Simulation summary

monoclinic HfO2 in P21/c, La on Hf's site next to Ta on Hf's site, charge -1, spin 1/2, about C1 symmetry, nucleus: Ta with 7 O at 1.98 to 2.25 Å, part of the defect and with the most spin / r²SCAN on HSE06 geometries / Voronoi atomic spin population ρ 0.633 electrons